Simulation summary

LaTaN2O (P3221) by WC (remark: doubtful: it includes the strain energy of another functional's geometry) -> E − E(Fmmm) -22.11 meV/atom